Crystal  Space group  System  Theory  Result
orthorhombic IrBaAs₂(001) slab  Cmcm, #63  6.8 Å thick layer  r2SCAN+D3(BJ)  density of states within about 0.2 eV of the Fermi energy 0.789 states/eV per atom
Nb2V3Fe  P63/mmc  neutral V vacancy, 36-atom cell  DFT-PBEsol  avg. 1NN radial relaxation around the defect (+ outward, − inward) -0.090 Å; maximum host-atom displacement 0.161 Å
tetragonal AlGaPd(100) slab  I4mm, #107  5.0 Å thick layer  DFT-PBEsol  electron work function 4.7 eV
monoclinic sodium tetrafluoroaluminate  P2₁/m, #11  gallium replacing aluminum (Ga_Al), site fraction 1/4  hybrid DFT (HSE06)  computed widest gap in the density of states around E_F 8.318 eV; computed gap between the highest occupied and lowest unoccupied levels 8.318 eV
ZnAuPd₂  -  (110) film, ~9 Å thick, outermost Au replaced by Ag  DFT (r2SCAN)  density of states within about 0.2 eV of the Fermi energy 0.259 states/eV per atom
cubic Pb₄NaB₃N₆  Im-3m, #229  -  HISS  cell volume per atom 15 Å³/atom
trigonal Co₉WTa₂  P-3m1, #164  -  DFT-PBEsol  lattice constant a 5.056 Å; lattice parameter c 6.193 Å; mass per unit volume 13.03 g/cm^3; mean NN distance 2.508 Å; smallest interatomic separation 2.501 Å
CsCaI3  R-3c  neutral I vacancy, 30-atom cell, from the pure elements  DFT-PBEsol  ΔE_f 3.6 eV
rhombohedral Al₃Ga₂BN₆  R3, #146  iron replacing gallium (Fe_Ga) (site 2 of 2), site fraction 1/8  DFT (LDA)  computed gap between the highest occupied and lowest unoccupied levels 1.038 eV
monoclinic Li₃K₂Br₅  C2/m, #12  neutral vacant bromine site (Va_Br) (site 2 of 3), 30-atom supercell, referenced to the pure elements  SevenNet-l3i5 (machine-learned potential)  ΔE_f 2.8 eV
SnTeS4  Pmn21  sheet, 2 layers  DFT (LDA)  computed energy gap 0.7 eV
TiV2N  P4/nmm  -  DFT (LDA)  density of states within about 0.4 eV of the Fermi energy 0.826 states/eV per atom